{"compound": "Sc4PdZn2Al", "space_group": "R-3m", "method": "r2SCAN meta-GGA", "mean Bader basin volume (Sc) [Å³]": 12.0, "mean Bader basin volume (Pd) [Å³]": 28.4, "mean Bader basin volume (Zn) [Å³]": 23.0, "mean Bader basin volume (Al) [Å³]": 26.1}
{"compound": "monoclinic Y5Au", "space_group": "#12", "method": "r2SCAN meta-GGA", "mean Bader basin volume (Y) [Å³]": 27.5, "mean Bader basin volume (Au) [Å³]": 37.4}
{"compound": "tetragonal KCu4S3", "space_group": "#123", "method": "r2SCAN meta-GGA", "mean Bader basin volume (K) [Å³]": 20.1, "mean Bader basin volume (Cu) [Å³]": 12.4, "mean Bader basin volume (S) [Å³]": 22.9}
{"compound": "RhPt6In", "space_group": "C2/m", "method": "r2SCAN meta-GGA", "mean Bader basin volume (Rh) [Å³]": 13.6, "mean Bader basin volume (Pt) [Å³]": 16.4, "mean Bader basin volume (In) [Å³]": 12.7}
{"compound": "Al2Te2Se", "space_group": "Imm2", "method": "r2SCAN+rVV10", "mean Bader basin volume (Al) [Å³]": 7.8, "mean Bader basin volume (Te) [Å³]": 46.1, "mean Bader basin volume (Se) [Å³]": 41.0}
{"compound": "tetragonal Mg2Rh5GaSi2", "space_group": "#127", "method": "r2SCAN meta-GGA", "mean Bader basin volume (Mg) [Å³]": 5.7, "mean Bader basin volume (Rh) [Å³]": 20.3, "mean Bader basin volume (Ga) [Å³]": 12.5, "mean Bader basin volume (Si) [Å³]": 10.0}
{"compound": "Y2AgAl", "space_group": "Pmma", "method": "r2SCAN meta-GGA", "mean Bader basin volume (Y) [Å³]": 17.5, "mean Bader basin volume (Ag) [Å³]": 30.3, "mean Bader basin volume (Al) [Å³]": 29.5}
{"compound": "MgPt4In3", "space_group": "I4/mmm", "method": "r2SCAN meta-GGA", "mean Bader basin volume (Mg) [Å³]": 5.4, "mean Bader basin volume (Pt) [Å³]": 22.0, "mean Bader basin volume (In) [Å³]": 14.8}
{"compound": "NbIr", "space_group": "P4/mmm", "method": "r2SCAN meta-GGA", "mean Bader basin volume (Nb) [Å³]": 12.7, "mean Bader basin volume (Ir) [Å³]": 19.0}
{"compound": "orthorhombic K5OBr2Cl", "space_group": "#71", "method": "r2SCAN+rVV10", "mean Bader basin volume (K) [Å³]": 22.2, "mean Bader basin volume (O) [Å³]": 19.2, "mean Bader basin volume (Br) [Å³]": 46.8, "mean Bader basin volume (Cl) [Å³]": 45.9}
{"compound": "tetragonal Gd2ReO5", "space_group": "#85", "method": "r2SCAN meta-GGA", "mean Bader basin volume (Gd) [Å³]": 14.1, "mean Bader basin volume (Re) [Å³]": 12.3, "mean Bader basin volume (O) [Å³]": 12.9}
{"compound": "trigonal LaScNi2Ge2", "space_group": "#164", "method": "r2SCAN meta-GGA", "mean Bader basin volume (La) [Å³]": 22.8, "mean Bader basin volume (Sc) [Å³]": 10.2, "mean Bader basin volume (Ni) [Å³]": 16.4, "mean Bader basin volume (Ge) [Å³]": 21.4}
{"compound": "monoclinic La6As2N", "space_group": "#14", "method": "r2SCAN+rVV10", "mean Bader basin volume (La) [Å³]": 29.0, "mean Bader basin volume (As) [Å³]": 32.2, "mean Bader basin volume (N) [Å³]": 14.6}
{"compound": "orthorhombic Sr2PdAuIn4", "space_group": "#38", "method": "r2SCAN meta-GGA", "mean Bader basin volume (Sr) [Å³]": 19.9, "mean Bader basin volume (Pd) [Å³]": 25.1, "mean Bader basin volume (Au) [Å³]": 28.5, "mean Bader basin volume (In) [Å³]": 27.1}
{"compound": "monoclinic RaSc2F8", "space_group": "#12", "method": "r2SCAN meta-GGA", "mean Bader basin volume (Ra) [Å³]": 24.5, "mean Bader basin volume (Sc) [Å³]": 8.2, "mean Bader basin volume (F) [Å³]": 12.4}
{"compound": "cubic RhPdP", "space_group": "#216", "method": "r2SCAN meta-GGA", "mean Bader basin volume (Rh) [Å³]": 15.7, "mean Bader basin volume (Pd) [Å³]": 15.4, "mean Bader basin volume (P) [Å³]": 12.5}
{"compound": "CaPt2Au3", "space_group": "P6/mmm", "method": "r2SCAN meta-GGA", "mean Bader basin volume (Ca) [Å³]": 14.2, "mean Bader basin volume (Pt) [Å³]": 20.7, "mean Bader basin volume (Au) [Å³]": 20.7}
{"compound": "CaRuIrP2", "space_group": "I-4m2", "method": "r2SCAN meta-GGA", "mean Bader basin volume (Ca) [Å³]": 12.3, "mean Bader basin volume (Ru) [Å³]": 16.4, "mean Bader basin volume (Ir) [Å³]": 19.0, "mean Bader basin volume (P) [Å³]": 15.9}
{"compound": "tetragonal Ti3MoCo2", "space_group": "#123", "method": "r2SCAN meta-GGA", "mean Bader basin volume (Ti) [Å³]": 10.1, "mean Bader basin volume (Mo) [Å³]": 20.0, "mean Bader basin volume (Co) [Å³]": 17.2}
{"compound": "tetragonal Pt8Te", "space_group": "#139", "method": "r2SCAN meta-GGA", "mean Bader basin volume (Pt) [Å³]": 16.0, "mean Bader basin volume (Te) [Å³]": 15.8}
{"compound": "trigonal KNiAsF6", "space_group": "#143", "method": "r2SCAN+U", "mean Bader basin volume (K) [Å³]": 20.3, "mean Bader basin volume (Ni) [Å³]": 9.4, "mean Bader basin volume (As) [Å³]": 12.9, "mean Bader basin volume (F) [Å³]": 15.6}
{"compound": "tetragonal ScTiCu4GaAl", "space_group": "#123", "method": "r2SCAN meta-GGA", "mean Bader basin volume (Sc) [Å³]": 10.2, "mean Bader basin volume (Ti) [Å³]": 10.2, "mean Bader basin volume (Cu) [Å³]": 16.1, "mean Bader basin volume (Ga) [Å³]": 14.9, "mean Bader basin volume (Al) [Å³]": 11.2}
{"compound": "GdPdAl", "space_group": "P-62m", "method": "r2SCAN meta-GGA", "mean Bader basin volume (Gd) [Å³]": 17.9, "mean Bader basin volume (Pd) [Å³]": 28.2, "mean Bader basin volume (Al) [Å³]": 14.5}
{"compound": "Ca6Cu2Sn7", "space_group": "C2/m", "method": "r2SCAN meta-GGA", "mean Bader basin volume (Ca) [Å³]": 15.5, "mean Bader basin volume (Cu) [Å³]": 18.3, "mean Bader basin volume (Sn) [Å³]": 38.5}